| Crystal | Space group | Functional | V/N [Å³/atom] |
|---|---|---|---|
| AlPd<sub>2</sub>Sr | P6<sub>3</sub>/mmc | r2SCAN meta-GGA | 22.0 |